DFT results

When an O atom (bonded to 2 In and 1 Ga; 3.38 Å from the defect) at an O vacancy (charge 0; the missing O was bonded to 1 In and 3 Zn; nearest metals Zn at 1.7 Å, Zn at 1.9 Å, In at 2.0 Å, Zn at 2.5 Å and Ga at 3.5 Å) in amorphous InGaZnO4 is calculated with LAK on r2SCAN geometries (remark: such values missed their lab check; a learned potential made the glass; it may ionize in a larger cell; the sign means little, as η is near 1), the ¹⁷O quadrupolar coupling constant C_Q is 3.25 MHz.